Simulation summary

Sc4PSeS2 [Imma] | r2SCAN | DOS near E_F (about ±0.4 eV) 0.463 states/eV per atom